formula  space group  case  method  remark  result
Fe3Ga  Pm-3n, #223  neutral gallium-site vacancy (VGa), 32 atoms per supercell  r2SCAN  -  average DOS within approximately ±0.4 eV of the Fermi level 0.646 states/eV per atom; degree of spin polarisation around EF -44.64 %; total magnetization of the cell 62.12 Bohr magnetons; largest on-site spin moment 2.810 Bohr magnetons
Hf2Fe3Sn  P63/mmc, #194  neutral tin-site vacancy (VSn), 36 atoms per supercell  r2SCAN  -  average DOS within approximately ±0.4 eV of the Fermi level 0.654 states/eV per atom; degree of spin polarisation around EF -23.44 %; total magnetization of the cell 29.62 Bohr magnetons; largest on-site spin moment 2.509 Bohr magnetons
Hf3Fe2Ni  P4/mmm, #123  palladium incorporated on the nickel sublattice (PdNi), substituted fraction x = 1/4  PBEsol  -  average DOS within approximately ±0.4 eV of the Fermi level 0.796 states/eV per atom
Ti3Pd5  P4/mmm, #123  arsenic incorporated on the titanium sublattice (AsTi) (next to 10 Pd and 4 Ti), with 8.33% arsenic  optPBE-vdW  -  average DOS within approximately ±0.4 eV of the Fermi level 0.885 states/eV per atom
PdAsO4  I41md, #109  lead incorporated on the arsenic sublattice (PbAs), substituted fraction x = 1/6  OFR2  -  average DOS within approximately ±0.4 eV of the Fermi level 0.295 states/eV per atom
La7Zr  Fm-3m, #225  -  PBEsol  -  average DOS within approximately ±0.4 eV of the Fermi level 1.514 states/eV per atom
Co4ZrNbGe4  Cmmm  -  r2SCAN  -  average DOS within approximately ±0.4 eV of the Fermi level 0.615 states/eV per atom; GH 87.82 GPa; E_VRH 227.4 GPa; enthalpy of mixing ΔH_mix from the I4/mmm end members Co2ZrGe2 and Co2NbGe2 1.231 meV atom⁻¹; νH 0.295; longitudinal wave velocity of the polycrystalline aggregate 5.990 km/s
Nb4ZnSi  P4/mcc, #124  neutral niobium-site vacancy (VNb), 24 atoms per supercell  SOGGA  -  average DOS within approximately ±0.4 eV of the Fermi level 0.762 states/eV per atom
Pt8Cu  I4/mmm  -  HSE06  -  average DOS within approximately ±0.4 eV of the Fermi level 0.754 states/eV per atom; GH 83.67 GPa; E_VRH 226.9 GPa; elastic constant C11 388.1 GPa; elastic constant C12 172.6 GPa; elastic constant C13 224.6 GPa
Sc2FeCo3  R-3m, #166  nickel incorporated on the iron sublattice (NiFe), substituted fraction x = 1/4  r2SCAN+rVV10  -  average DOS within approximately ±0.4 eV of the Fermi level 0.755 states/eV per atom; degree of spin polarisation around EF -45.35 %; total magnetization of the cell 18.52 Bohr magnetons; largest on-site spin moment 2.587 Bohr magnetons
Ti4TaNb3Ru8  R-3m, #166  tungsten incorporated on the titanium sublattice (WTi) (site 1 of 2), with 25% tungsten  TASK  -  average DOS within approximately ±0.4 eV of the Fermi level 0.666 states/eV per atom
LiMgLa2Au4Zn4  C2/m, #12  -  vdW-DF3-opt1  -  average DOS within approximately ±0.4 eV of the Fermi level 0.533 states/eV per atom
VRu2Ga  Fm-3m, #225  neutral vanadium on the gallium site, 32 atoms per supercell  HSEsol  -  average DOS within approximately ±0.4 eV of the Fermi level 0.509 states/eV per atom
WGe2  I4/mmm, #139  bismuth incorporated on the tungsten sublattice (BiW), substituted fraction x = 1/9  r2SCAN  -  average DOS within approximately ±0.4 eV of the Fermi level 0.278 states/eV per atom
SnGe5C2  Cm, #8  silicon incorporated on the carbon sublattice (SiC) (next to 2 Ge and 2 Sn), substituted fraction x = 1/8  HISS  -  average DOS within approximately ±0.4 eV of the Fermi level 0.010 states/eV per atom
MgCo6GaC2  Fm-3m  -  HSE06  -  average DOS within approximately ±0.4 eV of the Fermi level 0.288 states/eV per atom; degree of spin polarisation around EF -5.80 %; largest on-site spin moment 1.324 Bohr magnetons
YAuSi  P63mc, #186  -  r2SCAN  -  average DOS within approximately ±0.4 eV of the Fermi level 0.384 states/eV per atom
Ti4Ta3NbC8  P-1, #2  -  r2SCAN  -  average DOS within approximately ±0.4 eV of the Fermi level 0.288 states/eV per atom
CoNi3Cu2Al6  Amm2  Ga substituting for Al (next to 6 Al, 2 Cu and 6 Ni), 1 in 12  r2SCAN+rVV10+SOC  -  average DOS within approximately ±0.4 eV of the Fermi level 0.376 states/eV per atom
TiCu3Zn4  P4/mmm, #123  iron incorporated on the copper sublattice (FeCu) (site 3 of 3), substituted fraction x = 1/12  r2SCAN  -  average DOS within approximately ±0.4 eV of the Fermi level 0.427 states/eV per atom; degree of spin polarisation around EF -8.26 %; total magnetization of the cell 7.76 Bohr magnetons; largest on-site spin moment 2.984 Bohr magnetons
CsCl-type CoGa  -  -  rev-vdW-DF2  -  average DOS within approximately ±0.4 eV of the Fermi level 0.624 states/eV per atom
SrPt3Si2  P63/mmc, #194  neutral strontium-site vacancy (VSr), 36 atoms per supercell  HSE06  doubtful  average DOS within approximately ±0.4 eV of the Fermi level 0.370 states/eV per atom
Ba2TiFeO6  Fm-3m, #225  -  GAM  -  average DOS within approximately ±0.4 eV of the Fermi level 0.268 states/eV per atom; degree of spin polarisation around EF 43.92 %; largest on-site spin moment 3.478 Bohr magnetons
Sc6As5Se  C2/m  neutral Sc interstitial, 36-atom cell  r2SCAN+rVV10  -  average DOS within approximately ±0.4 eV of the Fermi level 0.367 states/eV per atom
CdO  Fm-3m  -  optB88-vdW  -  average DOS within approximately ±0.4 eV of the Fermi level 0.307 states/eV per atom
L10 CoPt  P4/mmm  Ti substituting for Pt, 1 in 16  PBEsol  doubtful  average DOS within approximately ±0.4 eV of the Fermi level 1.176 states/eV per atom; degree of spin polarisation around EF -53.32 %; total magnetization of the cell 32.35 Bohr magnetons; largest on-site spin moment 1.808 Bohr magnetons
TiAu2  I4/mmm  Cd substituting for Au, 1 in 18  r2SCAN  -  average DOS within approximately ±0.4 eV of the Fermi level 0.530 states/eV per atom; degree of spin polarisation around EF 46.12 %; total magnetization of the cell 5.587 Bohr magnetons; largest on-site spin moment 0.578 Bohr magnetons
C15 Laves phase BaPt2  -  palladium incorporated on the platinum sublattice (PdPt), substituted fraction x = 1/16  r2SCAN+rVV10  -  average DOS within approximately ±0.4 eV of the Fermi level 0.425 states/eV per atom
Au  -  zirconium at a substitutional site (ZrAu), substituted fraction x = 1/27  HSEsol  -  average DOS within approximately ±0.4 eV of the Fermi level 0.309 states/eV per atom
alpha-Sn  Fd-3m, #227  -  AM05  -  average DOS within approximately ±0.4 eV of the Fermi level 0.080 states/eV per atom
LaGeI  P-3m1, #164  neutral germanium-site vacancy (VGe), 24 atoms per supercell  r2SCAN-L  doubtful  average DOS within approximately ±0.4 eV of the Fermi level 0.337 states/eV per atom
Ti8N3O  C2/m, #12  neutral nitrogen self-interstitial (N(i)), 36 atoms per supercell  HSE06  -  average DOS within approximately ±0.4 eV of the Fermi level 0.373 states/eV per atom